DFT results

Crystal & System & Theory & Remark & Result \\
\hline
a-InGaZnO$_{4}$ at a low density of 5.53 g/cm³ & O atom (bonded to 2 Ga and 1 Zn; 3.10 Å from the defect) at an O vacancy holding one H (charge +1; as H on metal; the missing O was bonded to 3 In and 1 Ga; nearest metals Ga at 1.9 Å, In at 2.5 Å, In at 2.5 Å, In at 2.6 Å and Ga at 3.3 Å) & HSE06 on r²SCAN geometries & such values missed their lab check; a learned potential made the glass & oxygen-17 quadrupolar coupling C_Q 5.95 MHz \\
In$_{2}$O$_{3}$ in the amorphous state & O atom (bonded to 3 In at 2.09 to 2.17 Å), melt-quench model no. 3, without defects & r2SCAN & such values missed their lab check; a learned potential made the glass & oxygen-17 quadrupolar coupling C_Q 4.96 MHz; η (EFG) 0.68 \\